{"formula": "non-crystalline In₂O₃", "case": "In atom (neighbours O at 2.16, 2.18, 2.19, 2.25, 2.29 and 2.46 Å; H at 2.11 Å; nearest metal In at 3.15 Å; 2.11 Å from the defect) at interstitial H (charge -1; as H on metal; nearest metals In at 2.1 Å, In at 2.2 Å, In at 2.4 Å, In at 2.5 Å and In at 3.2 Å)", "xc": "r2SCAN ΔSCF", "remark": "not checked against measurements; a learned potential made the glass; usually not the lowest form at this charge; includes a lasting rearrangement of the glass; without the cell's charged background, about 0.2 eV higher per unit of positive charge", "In 3d core-level shift (CLS) from the mean In binding energy in the pristine film [eV]": 0.17}
{"formula": "In-Ga-O in the amorphous phase (In:Ga at. ratio 1:2)", "case": "In atom (with a share of the trapped electrons; neighbours O at 2.08, 2.15, 2.37 and 2.37 Å; nearest metal In at 2.86 Å; 4.79 Å from the defect) at interstitial H (charge -1; as a hydroxyl; nearest metals Ga at 2.5 Å, Ga at 2.5 Å, Ga at 2.5 Å, Ga at 2.6 Å and In at 2.8 Å)", "xc": "r2SCAN ΔSCF", "remark": "not checked against measurements; a learned potential made the glass; metals trap two of the electrons, and in HSE06 such forms are almost never as stable as charge +1; includes a lasting rearrangement of the glass; without the cell's charged background, about 0.2 eV higher per unit of positive charge", "In 3d core-level shift (CLS) from the mean In binding energy in the pristine film [eV]": -0.40}
{"formula": "amorphous In-Ga-Zn-O (In:Ga:Zn = 3:2:1)", "case": "In atom (neighbours O at 2.07, 2.16, 2.18, 2.29, 2.30 and 2.33 Å; nearest metal In at 3.29 Å), defect-free, quenched sample 6", "xc": "HSE06 ΔSCF on r2SCAN geometries", "remark": "not checked against measurements; a learned potential made the glass", "In 3d core-level shift (CLS) from the mean In binding energy in the pristine film [eV]": -0.10}
{"formula": "amorphous In-Ga-Zn oxide (In:Ga:Zn = 2:1:1)", "case": "In atom (with a share of the trapped electrons; neighbours O at 2.16, 2.24, 2.26 and 2.27 Å; nearest metal In at 2.87 Å; 1.71 Å from the defect) at an O vacancy with one H 2.6 Å away (charge -1; as H on metal; the missing O was bonded to 3 In; the metals nearest to the vacant site are In at 1.7 Å, In at 1.8 Å, In at 2.3 Å, In at 3.1 Å and Ga at 3.4 Å)", "xc": "HSE06 ΔSCF on r2SCAN geometries", "remark": "not checked against measurements; a learned potential made the glass; it may ionize in a larger cell; metals trap two of the electrons, and in HSE06 such forms are almost never as stable as charge +1; without the cell's charged background, about 0.2 eV higher per unit of positive charge", "In 3d core-level shift (CLS) from the mean In binding energy in the pristine film [eV]": -0.54}
{"formula": "In-Zn-O in the amorphous phase (In:Zn at. ratio 1:3)", "case": "In atom (neighbours O at 2.11, 2.11, 2.16, 2.20, 2.31 and 2.55 Å; nearest metal Zn at 3.01 Å), defect-free, quenched sample 7", "xc": "r2SCAN ΔSCF", "remark": "not checked against measurements; a learned potential made the glass", "In 3d core-level shift (CLS) from the mean In binding energy in the pristine film [eV]": 0.42}
{"formula": "a-SiO₂ on a-InGaZnO₄", "case": "In atom (bonded to 5 O at 2.04 to 2.35 Å; 2.5 Å from the defect's centre; 4.5 Å into the amorphous InGaZnO4 from the interface) at C on O's site with added H (charge +5; 5.2 Å into the amorphous InGaZnO4 from the interface) in a stack", "xc": "r2SCAN ΔSCF on HSE06 geometries", "remark": "atoms' shifts narrowly missed their lab check; one small model of the interface; includes a wider rearrangement of the stack; an unsure alignment; atoms move off their sites", "ΔBE(In 3d) vs. the interior mean of defect-free amorphous InGaZnO₄ [eV]": 0.68}
{"formula": "amorphous In-Ga oxide (In:Ga = 2:1)", "case": "In atom (with a share of the trapped electrons; neighbours O at 2.14, 2.20 and 2.38 Å; nearest metal In at 3.33 Å; 2.53 Å from the defect) at interstitial H (charge -1; as a hydroxyl; nearest metals Ga at 2.4 Å, In at 2.5 Å, In at 2.7 Å, In at 2.9 Å and In at 3.0 Å)", "xc": "LAK ΔSCF on r2SCAN geometries", "remark": "not checked against measurements; a learned potential made the glass; the structure isn't a minimum in HSE06; it may ionize in a larger cell; metals trap two of the electrons, and in HSE06 such forms are almost never as stable as charge +1; without the cell's charged background, about 0.2 eV higher per unit of positive charge", "In 3d core-level shift (CLS) from the mean In binding energy in the pristine film [eV]": -1.21}
{"formula": "amorphous In-Ga-Zn oxide (In:Ga:Zn = 2:3:1)", "case": "In atom (with a share of the trapped electrons; neighbours O at 2.17, 2.31 and 2.47 Å; nearest metal Ga at 2.87 Å; 1.45 Å from the defect) at an O vacancy with one H 2.0 Å away (charge -1; as H on metal; the missing O was bonded to 1 In and 2 Ga; the metals nearest to the vacant site are In at 1.5 Å, Ga at 2.0 Å, Ga at 2.6 Å, Zn at 3.3 Å and Ga at 3.4 Å)", "xc": "HSE06 ΔSCF on r2SCAN geometries", "remark": "not checked against measurements; a learned potential made the glass; it may ionize in a larger cell; metals trap two of the electrons, and in HSE06 such forms are almost never as stable as charge +1; without the cell's charged background, about 0.2 eV higher per unit of positive charge", "In 3d core-level shift (CLS) from the mean In binding energy in the pristine film [eV]": -0.80}
{"formula": "amorphous In-Ga oxide (In:Ga = 1:5)", "case": "In atom (neighbours O at 2.03, 2.13, 2.21, 2.24, 2.36 and 2.43 Å; nearest metal Ga at 3.07 Å), defect-free, quenched sample 8", "xc": "r2SCAN ΔSCF", "remark": "not checked against measurements; a learned potential made the glass", "In 3d core-level shift (CLS) from the mean In binding energy in the pristine film [eV]": 0.27}
{"formula": "amorphous In-Ga-Zn-O (In:Ga:Zn = 3:1:1)", "case": "In atom (neighbours O at 2.10, 2.12, 2.16, 2.16, 2.18 and 2.59 Å; nearest metal Zn at 2.90 Å; 2.96 Å from the defect) at interstitial H (charge +1; as a hydroxyl; nearest metals Ga at 2.4 Å, Zn at 2.4 Å, Zn at 2.7 Å, In at 3.0 Å and In at 3.2 Å)", "xc": "LAK ΔSCF on r2SCAN geometries", "remark": "not checked against measurements; a learned potential made the glass; without the cell's charged background, about 0.2 eV higher per unit of positive charge", "In 3d core-level shift (CLS) from the mean In binding energy in the pristine film [eV]": -0.18}
{"formula": "amorphous In-Ga-Zn oxide (In:Ga:Zn = 1:1:4)", "case": "In atom (neighbours O at 2.02, 2.05, 2.09 and 2.12 Å; nearest metal Zn at 3.06 Å; 2.63 Å from the defect) at an O vacancy (charge +2; the missing O was bonded to 1 In, 1 Ga and 2 Zn; nearest metals Zn at 2.6 Å, In at 2.6 Å, Ga at 2.7 Å, Zn at 2.8 Å and Ga at 3.2 Å)", "xc": "LAK ΔSCF on r2SCAN geometries", "remark": "not checked against measurements; a learned potential made the glass; without the cell's charged background, about 0.2 eV higher per unit of positive charge", "In 3d core-level shift (CLS) from the mean In binding energy in the pristine film [eV]": 0.58}
{"formula": "In-Ga-O in the amorphous phase (In:Ga at. ratio 3:1)", "case": "nearest metal to an H on metal at interstitial H (charge -1)", "xc": "LAK ΔSCF on r2SCAN geometries", "remark": "not checked against measurements; a learned potential made the glass; without the cell's charged background, about 0.2 eV higher per unit of positive charge; some sites may ionize in a larger cell; some sites aren't minima in HSE06; some sites include a lasting rearrangement of the glass; most sites probably have a lower form", "mean shift in In 3d core-electron binding energy (ΔCEBE) across 26 sites where the atom is indium, measured from that element's average in the defect-free film [eV]": -0.23, "lowest In 3d chemical shift from the mean indium binding energy in the defect-free film (26 sites where the atom is indium) [eV]": -0.67, "In 3d BE shift vs. the defect-free film's In mean (highest of 26 sites occupied by In) [eV]": 0.22, "mean In 3d binding-energy shift of the 10 sites coordinated by 4 O and 1 H, referenced to the mean for In in the defect-free film [eV]": -0.02, "mean In 3d binding-energy shift of the 14 sites coordinated by 5 O and 1 H, referenced to the mean for In in the defect-free film [eV]": -0.39}